Computed values

r2SCAN predicts that intermetallic MgCu4 in I4/m, no. 87 has a mean Bader atomic volume of magnesium of 5.2 Å3 and a mean Bader atomic volume of copper of 14.5 Å3.
r2SCAN+U gives Na2FeSn(PO4)3 in C2 a mean Bader atomic volume of sodium of 8.7 Å3, a mean Bader atomic volume of iron of 7.5 Å3, a mean Bader atomic volume of tin of 9.4 Å3, a mean Bader atomic volume of phosphorus of 2.8 Å3 and a mean Bader atomic volume of oxygen of 16.1 Å3.
r2SCAN predicts that Br1 Mo1 S1 in F-43m, no. 216 has a mean Bader atomic volume of molybdenum of 13.4 Å3, a mean Bader atomic volume of sulfur of 22.3 Å3 and a mean Bader atomic volume of bromine of 27.2 Å3.
r2SCAN+rVV10 predicts that Ca1 I1 Sb1 Yb1 in R3m, no. 160 has a mean Bader atomic volume of calcium of 15.5 Å3, a mean Bader atomic volume of ytterbium of 19.1 Å3, a mean Bader atomic volume of antimony of 49.0 Å3 and a mean Bader atomic volume of iodine of 48.6 Å3.
r2SCAN gives La2Pt3Al5 in Ibam a mean Bader atomic volume of lanthanum of 21.6 Å3, a mean Bader atomic volume of platinum of 32.9 Å3 and a mean Bader atomic volume of aluminum of 10.9 Å3.
r2SCAN+rVV10 predicts that cesium cadmium triiodide (CsCdI3) in C2/m, no. 12 has a mean Bader atomic volume of cesium of 41.4 Å3, a mean Bader atomic volume of cadmium of 22.9 Å3 and a mean Bader atomic volume of iodine of 53.2 Å3.
r2SCAN predicts that intermetallic Fe3Pd6Au in P21/m, no. 11 has a mean Bader atomic volume of iron of 10.8 Å3, a mean Bader atomic volume of palladium of 16.1 Å3 and a mean Bader atomic volume of gold of 17.6 Å3.
r2SCAN predicts that intermetallic Hf2Cr3Co in C2/m, no. 12 has a mean Bader atomic volume of hafnium of 15.1 Å3, a mean Bader atomic volume of chromium of 14.7 Å3 and a mean Bader atomic volume of cobalt of 16.7 Å3.